COOH adsorbed on Ru(10-15) precovered with 8.9 O per nm², 1.35 nm² cell
functional: rev-vdW-DF2
remark: the search may have missed a lower arrangement of the layer
q_ads (Bader): -0.15 e
change in work function due to adsorption: 0.05 eV
highest unscaled harmonic adsorbate frequency ω_max: 3498 cm⁻¹

SiH₂C(CH₃)(NCH₃)₂* on NiSi(010) (Ni/Si termination, cell with b < a < c)
functional: rev-vdW-DF2
q_ads (Bader): -1.29 e
ΔΦ_ads at an area of 1.16 nm² per adsorbate: -0.83 eV
highest unscaled harmonic adsorbate frequency ω_max: 3030 cm⁻¹

RuHCl₃/RuAl(110) with mixed Al/Ru termination
functional: rev-vdW-DF2
q_ads (Bader): -1.47 e
ΔΦ_ads at an area of 1.01 nm² per adsorbate: 0.40 eV
highest unscaled harmonic adsorbate frequency ω_max: 1462 cm⁻¹

CO2 adsorbed on Ir(211) precovered with 9.1 CO per nm², 1.09 nm² cell
functional: rev-vdW-DF2
q_ads (Bader): -0.01 e
change in work function due to adsorption: 0.03 eV
highest unscaled harmonic adsorbate frequency ω_max: 2352 cm⁻¹